Simulation summary

compound & space group & case & functional & ⟨d$_{NN}$⟩ (V site, 3-fold coordination) [angstrom] \\
\hline
VCrC & P3m1 & on the lattice of HfCrC & r²SCAN & 2.077 \\